Al2Sc [Fd-3m], free-standing 0.62 nm thick (110) film, 5 atomic layers, both faces Al-terminated
functional: r²SCAN
remark: magnetic here, unlike the bulk, perhaps spuriously
relaxed interlayer spacing (layers 1 and 2 from the top): 1.181 Å
relaxed interlayer spacing (layers 2 and 3 from the top): 1.434 Å
relaxed interlayer spacing (layers 3 and 4 from the top): 1.434 Å

niobium phosphide (NbP) [I41md, tetragonal], unsupported 0.67-nm-thick nanosheet with (100) faces, made, 4 atomic layers, with 2.6 N atoms/nm² adsorbed in an ordered layer on the top face
functional: r²SCAN
remark: magnetic here, unlike the bulk, perhaps spuriously
relaxed interlayer spacing (layers 1 and 2 from the top): 1.630 Å
relaxed interlayer spacing (layers 2 and 3 from the top): 1.743 Å
relaxed interlayer spacing (layers 3 and 4 from the top): 1.549 Å

Ni [Fm-3m, cubic], unsupported 0.8-nm-thick nanosheet with (111) faces, made, 4 atomic layers
functional: PBEsol
relaxed interlayer spacing (layers 1 and 2 from the top): 1.973 Å
relaxed interlayer spacing (layers 2 and 3 from the top): 1.994 Å
relaxed interlayer spacing (layers 3 and 4 from the top): 1.973 Å

Pd-Al compound Pd2Al3 [P-3m1, trigonal], unsupported 3-nm-thick nanosheet with (10-10) faces, made, 25 atomic layers, both faces Al-terminated
functional: r²SCAN
relaxed interlayer spacing (layers 1 and 2 from the top): 1.175 Å
relaxed interlayer spacing (layers 2 and 3 from the top): 1.214 Å
relaxed interlayer spacing (layers 3 and 4 from the top): 1.165 Å

W [Im-3m, cubic], unsupported 1.12-nm-thick nanosheet with (110) faces, made, 5 atomic layers, with 7 N atoms/nm² adsorbed in an ordered layer on the top face
functional: r²SCAN
relaxed interlayer spacing (layers 1 and 2 from the top): 2.234 Å
relaxed interlayer spacing (layers 2 and 3 from the top): 2.243 Å
relaxed interlayer spacing (layers 3 and 4 from the top): 2.250 Å